DFT results

Q: What does DFT (r2SCAN) give for TiRuRhIn (space group F-43m)?
A: The volume is 15 Å³/atom.

Q: What does DFT (PBEsol) give for the (001) surface of AuAsTe (space group C2/m) (11.8 Å film) (remark: doubtful)?
A: The density of states within about 0.2 eV of the Fermi level is 0.358 states/eV per atom.